Simulation summary

When B2 TbMg (100) covered by bcc V (100) is calculated with r²SCAN+rVV10, the ideal work of separation (W$_{sep}$) is 2.68 J/m^2, the shortest interatomic distance across the interface is 2.72 Å and the work function of V minus that of TbMg is 0.88 eV.
When the Ru$_3$Bi–amorphous SiO$_2$ interface is calculated with r²SCAN with HSE06 band edges (remark: a learned potential made the glass; doubtful), the p-SBH is 5.207 eV.
We ran DFT-r2SCAN on the Os–diamond (110) interface and found that its γ$_{int}$ is 4.71 J/m^2.
When P4/mmm TiAlN2(001) [rock salt (100)] on Pna21 CdP2(100) is calculated with r²SCAN+rVV10 (remark: this method failed a lab check: work of separation), the ideal work of separation (W$_{sep}$) is 1.00 J/m^2.
When the NiSi$_2$ (110)/single-layer HfS$_2$ junction is calculated with r²SCAN+rVV10 with HSE06 band edges (remark: this method failed a lab check: a barrier's change between two contacts, against spectra), the n-SBH is 0.339 eV and the p-SBH is 1.714 eV.
When the IrO$_2$–ZnO (10$\bar{1}$0) interface is calculated with r²SCAN with HSE06 band edges (remark: this method failed its lab check), the n-SBH is 0.98 eV and the p-SBH is 1.52 eV.
We ran DFT-r2SCAN on Ta2Si on AlN(000-1) and found that its γ$_{int}$ is 2.42 J/m^2.
We ran DFT-r2SCAN on the Ca$_2$N–c-BN (110) interface and found that its γ$_{int}$ is 2.50 J/m^2.
When orthorhombic GeS (001) on top of orthorhombic Si$_2$N$_2$O (110) is calculated with r²SCAN+rVV10 with HSE06 band edges, the E$_v$(GeS) - E$_v$(Si$_2$N$_2$O) is 1.83 eV and the E$_c$(GeS) - E$_c$(Si$_2$N$_2$O) is -3.13 eV.
We ran HSE06 + spin-orbit coupling on In0.5625Al0.4375P/Al0.1875Ga0.8125As on GaAs(001) and found that its E$_c$(Al$_{0.1875}$Ga$_{0.8125}$As) - E$_c$(In$_{0.5625}$Al$_{0.4375}$P) is -0.089 eV, its E$_v$(In$_{0.5625}$Al$_{0.4375}$P) - E$_v$(Al$_{0.1875}$Ga$_{0.8125}$As) is -0.580 eV, its calculated band gap of In$_{0.5625}$Al$_{0.4375}$P is 2.203 eV and its calculated band gap of Al$_{0.1875}$Ga$_{0.8125}$As is 1.534 eV.
We ran DFT-r2SCAN on Cl as an interstitial at the interface of GaAs on Ge(001) (1.55×10¹⁴ per cm²) (remark: another sort of site lies lower) and found that its ΔE (interstitial in Ge bulk minus main interface site) is 0.19 eV and its energy change on moving from the main interface site to an interstitial site in the interface is 0.00 eV.
We ran r²SCAN+rVV10 on Sr(001) on MoSi2(001) (molybdenum disilicide structure) (remark: this method failed its lab check) and found that its separation work is 2.07 J/m^2, its W$_{ad}$ (capped at 2γ_metal) is 0.84 J/m^2 and its contact angle θ is 0 deg.